Calculated properties

an extra Br atom in amorphous TiSi, in one cell, at the highest saddle of the easiest endless path, with nearby atoms Ti 2.40, Ti 2.42, Ti 2.47, Ti 2.68, Ti 3.00 Å away by r2SCAN meta-GGA (remark: a learned potential made the glass; no mode is imaginary here, as the unstable one also moves the host) => bromine vibrational wavenumber in the fixed host (lowest of three modes) 42 1/cm, Br vibrational frequency (host atoms fixed, middle of three modes) 173 1/cm, bromine vibrational wavenumber in the fixed host (highest of three modes) 257 1/cm